Simulation summary

According to SCAN, Mn2ReCSn in P4/mmm has a net magnetic moment of 1.01 μB per atom.